Calculated properties

According to RPBE at r2SCAN's lattice, the (C_{O}–Si_{Hf}) defect complex in ferroelectric orthorhombic hafnium(IV) oxide (C1-symmetric defect at the 4-fold O site, q = +4) has an average distance between the defect C atom and 2 neighboring O atoms of 1.285 Å and an average distance between the defect Si atom and 2 neighboring O atoms of 1.676 Å.